DFT results

Zn3BeTe4 (R3m) was studied in HSE06, where its calculated smallest direct band-gap energy E_g,dir equals 2.68 eV.